Simulation summary

zincblende Al0.75Sc0.25N with 8.33% Lu cation substitution, stress-free, one quasi-random Al32Sc12Lu4N48 cell by r2SCAN+rVV10 -> mean Bader charge of Al 2.48 e, mean Bader charge of Sc 1.86 e, mean Bader charge of Lu 1.90 e, mean Bader charge of N -2.28 e
Lu-doped wurtzite AlN with Lu on 33.3% of cation sites, (0001) film at -1% biaxial strain, one quasi-random Al32Lu16N48 cell by r2SCAN+rVV10 -> mean Bader charge of Al 2.49 e, mean Bader charge of Lu 1.92 e, mean Bader charge of N -2.30 e
antipolar Pbca HfO2 co-doped with 6.25% Al and 3.12% Ti on the cation sublattice and charge-compensated by 1.56% vacancies on the O sublattice, stress-free, one quasi-random Hf29Al2TiO63 cell by r2SCAN+rVV10 -> mean Bader charge of Al 2.60 e, mean Bader charge of Hf 2.73 e, mean Bader charge of Ti 2.31 e, mean Bader charge of O -1.37 e
hexagonal AlN (layered, sheets fixed flat) with an average In cation-site occupancy of 8.33% and the dopants limited to every second layer perpendicular to c, stress-free, Al44In4N48 cell by r2SCAN+rVV10 -> mean Bader charge of Al 2.52 e, mean Bader charge of In 1.68 e, mean Bader charge of N -2.45 e
Pca2_1 ZrO2:(Al,Si) with 6.25% Al and 3.12% Si on the cation sublattice and 1.56% charge-compensating V_O on the O sublattice, stress-free, one quasi-random Zr29Al2SiO63 cell by r2SCAN+rVV10 (remark: the polar phase is strongly distorted) -> mean Bader charge of Al 2.59 e, mean Bader charge of Zr 2.69 e, mean Bader charge of Si 3.32 e, mean Bader charge of O -1.37 e
wz-AlN:Ca,Ti with 16.7% Ca and 16.7% Ti as percentages of all cation sites, (0001) film at +3% biaxial strain, one quasi-random Al32Ca8Ti8N48 cell by r2SCAN+rVV10 -> mean Bader charge of Al 2.48 e, mean Bader charge of Ca 1.45 e, mean Bader charge of Ti 2.03 e, mean Bader charge of N -2.23 e
wurtzite AlN with charge-compensating vacancies on 4.17% of cation sites and 4.17% of N sites, stress-free, Al46N46 cell by r2SCAN+rVV10 -> mean Bader charge of Al 2.50 e, mean Bader charge of N -2.50 e
Sc-doped wurtzite AlN with Sc on 25% of cation sites, stress-free, one quasi-random Al36Sc12N48 cell by r2SCAN+rVV10 -> mean Bader charge of Al 2.50 e, mean Bader charge of Sc 1.88 e, mean Bader charge of N -2.34 e
AlN in the flat-layer P6_3/mmc-type hexagonal structure (planarity imposed), 33.3% of cation sites occupied by Sc, clamped to the wurtzite phase's (0001) plane at -2% biaxial strain, one quasi-random Al32Sc16N48 cell by r2SCAN+rVV10 -> mean Bader charge of Al 2.52 e, mean Bader charge of Sc 1.84 e, mean Bader charge of N -2.29 e
layered hexagonal Al0.75Sc0.25N (layers constrained to be planar) doped with 6.25% Mg on the cation sublattice and charge-compensated by 2.08% vacancies on the N sublattice, stress-free, one quasi-random Al33Sc12Mg3N47 cell by r2SCAN+rVV10 -> mean Bader charge of Al 2.51 e, mean Bader charge of Sc 1.87 e, mean Bader charge of Mg 1.69 e, mean Bader charge of N -2.35 e
layered hexagonal AlN alloyed with Zn and Hf (4.17% and 4.17% of the cation sublattice, respectively), flat layers imposed, stress-free, one quasi-random Al44Zn2Hf2N48 cell by r2SCAN+rVV10 -> mean Bader charge of Al 2.53 e, mean Bader charge of Zn 1.15 e, mean Bader charge of Hf 2.36 e, mean Bader charge of N -2.46 e
monoclinic (P21/c) HfO2 with Al on 6.25% of the cation sites and compensating vacancies on 1.56% of the O sites, clamped to the polar phase's (111) plane at 0% biaxial strain, in its own lowest orientation, one quasi-random Hf30Al2O63 cell by r2SCAN+rVV10 (remark: the monoclinic phase is strongly distorted) -> mean Bader charge of Al 2.59 e, mean Bader charge of Hf 2.73 e, mean Bader charge of O -1.38 e
monoclinic (P21/c) HfO2 with Al on 12.5% of the cation sites and compensating vacancies on 3.12% of the O sites, with the dopants clustered on neighbouring sites, stress-free, Hf28Al4O62 cell by r2SCAN+rVV10 -> mean Bader charge of Al 2.59 e, mean Bader charge of Hf 2.71 e, mean Bader charge of O -1.39 e
wurtzite AlN with In on 16.7% of the cation sites, (0001) film at +3% biaxial strain, one quasi-random Al40In8N48 cell by r2SCAN+rVV10 -> mean Bader charge of Al 2.49 e, mean Bader charge of In 1.56 e, mean Bader charge of N -2.34 e
zinc-blende phase of Al0.67Sc0.33N in which beryllium substitution for 6.25% of the cations is compensated by vacancies on 2.08% of the nitrogen sublattice, stress-free, one quasi-random Al29Sc16Be3N47 cell by r2SCAN+rVV10 -> mean Bader charge of Al 2.48 e, mean Bader charge of Sc 1.85 e, mean Bader charge of Be 1.71 e, mean Bader charge of N -2.27 e
wurtzite Al0.67Sc0.33N with Mg on 6.25% of the cation sites and compensating vacancies on 2.08% of the N sites, stress-free, one quasi-random Al29Sc16Mg3N47 cell by r2SCAN+rVV10 -> mean Bader charge of Al 2.49 e, mean Bader charge of Sc 1.88 e, mean Bader charge of Mg 1.67 e, mean Bader charge of N -2.28 e
wurtzite AlN with Mg on 16.7% of the cation sites and Ti on 16.7% of the cation sites, (0001) film at 0% biaxial strain, one quasi-random Al32Mg8Ti8N48 cell by r2SCAN+rVV10 -> mean Bader charge of Al 2.50 e, mean Bader charge of Mg 1.70 e, mean Bader charge of Ti 2.04 e, mean Bader charge of N -2.29 e
La-doped wurtzite Al0.75Sc0.25N with La on 16.7% of cation sites, (0001) film at 0% biaxial strain, one quasi-random Al28Sc12La8N48 cell by r2SCAN+rVV10 -> mean Bader charge of Al 2.48 e, mean Bader charge of La 1.80 e, mean Bader charge of Sc 1.88 e, mean Bader charge of N -2.22 e
AlN in the flat-layer P6_3/mmc-type hexagonal structure (planarity imposed), 16.7% of cation sites occupied by B, clamped to the wurtzite phase's (0001) plane at +2% biaxial strain, one quasi-random Al40B8N48 cell by r2SCAN+rVV10 -> mean Bader charge of Al 2.52 e, mean Bader charge of B 2.27 e, mean Bader charge of N -2.47 e
Zn/Si co-doped rocksalt AlN with 12.5% Zn and 12.5% Si on the cation sites, stress-free, one quasi-random Al36Zn6Si6N48 cell by r2SCAN+rVV10 -> mean Bader charge of Al 2.54 e, mean Bader charge of Si 3.14 e, mean Bader charge of Zn 1.22 e, mean Bader charge of N -2.45 e
wz-AlN:Mg,Ta with 16.7% Mg and 8.33% Ta as percentages of all cation sites, (0001) film at -2% biaxial strain, one quasi-random Al36Mg8Ta4N48 cell by r2SCAN+rVV10 -> mean Bader charge of Al 2.50 e, mean Bader charge of Mg 1.69 e, mean Bader charge of Ta 2.50 e, mean Bader charge of N -2.36 e
wz-AlN:Mg,Si with 8.33% Mg and 8.33% Si as percentages of all cation sites, stress-free, one quasi-random Al40Mg4Si4N48 cell by r2SCAN+rVV10 -> mean Bader charge of Al 2.50 e, mean Bader charge of Mg 1.69 e, mean Bader charge of Si 3.14 e, mean Bader charge of N -2.49 e
Gd-doped wurtzite AlN with Gd on 33.3% of cation sites, (0001) film at -2% biaxial strain, one quasi-random Al32Gd16N48 cell by r2SCAN+rVV10 -> mean Bader charge of Al 2.48 e, mean Bader charge of Gd 1.84 e, mean Bader charge of N -2.27 e
layered hexagonal AlN alloyed with Be and Hf (4.17% and 4.17% of the cation sublattice, respectively), flat layers imposed, stress-free, one quasi-random Al44Be2Hf2N48 cell by r2SCAN+rVV10 -> mean Bader charge of Al 2.53 e, mean Bader charge of Be 1.75 e, mean Bader charge of Hf 2.35 e, mean Bader charge of N -2.49 e